Simulation summary

At the HSE06 level, substitutional F at the O site in a-InGaZnO with In:Ga:Zn = 2:2:1 (averaged over sites, EF = CBM, ½F2 and ½O2 references) (remark: a learned potential made the glass; not checked against measurements; some sites trap no further electrons; some of its traps are shallow in r2SCAN, and may ionise in a larger cell) shows an E_form, charge state -1 of 0.43 eV.

At the LAK + Boltzmann transport with a constant relaxation time level, La2Sn5 (Cmmm) (r2SCAN structure, axes a < c < b) (remark: the same calculation in r2SCAN missed its lab check on Hall coefficients for a constant mean free path; a component's sign depends on the scattering that is assumed; so anisotropic that a polycrystal's value can lie far from the mean) shows an ordinary RH at 295 K (H ∥ a, low-field limit, negative if electron-like) of 0.267 ×10⁻¹⁰ m³/C, an ordinary RH at 295 K (H ∥ b, low-field limit, negative if electron-like) of -1.78 ×10⁻¹⁰ m³/C, an initial slope dρ_H/dB of the ordinary Hall resistivity at 295 K for B ∥ c (negative if electron-like) of 10.2 ×10⁻¹⁰ m³/C and a directional mean of the ordinary Hall coefficient for ωcτ ≪ 1 at 295 K (RH < 0 for electrons) of 2.90 ×10⁻¹⁰ m³/C.

At the DD-PBE0 level, N_O in amorphous In-Ga oxide (In:Ga = 1:2) (oxygen site, original nearest neighbors: Ga 1.83 Å, In 2.06 Å, In 2.15 Å) (remark: a learned potential made the glass; not checked against measurements, and a related check on crystals missed; a single hole may be bound too weakly; one site in one model) shows a (+/0) defect level below the bottom of the conduction band of 0.86 eV, a (0/-) defect level below the bottom of the conduction band of 1.91 eV, a (+/0) defect level above the top of the valence band of 3.06 eV and a (0/-) defect level above the top of the valence band of 2.01 eV.

According to r²SCAN ΔSCF on r²SCAN+rVV10 geometries, a surface Hf atom (bonded to 6 O, and to O of the adsorbate; 1.8 Å below the adsorbate-free surface's top heavy atom) beside intact adsorbed BuPO3H2 on hydroxylated monoclinic HfO2 (-111) facet with 2.3 terminal OH and 2.3 μ-OH groups per nm² (at a coverage of 0.76/nm²) (remark: its lab check passed, but had no case like this; at best metastable, as a reacted form is lower; less sure for a transition metal in a compound) has a Hf 4f7/2 BE shift from the substrate signal of 0.12 eV, a ΔBE_initial(Hf 4f7/2) vs. substrate peak of 0.04 eV and a final-state component of the Hf 4f7/2 CLS (referenced to the substrate line) of 0.08 eV.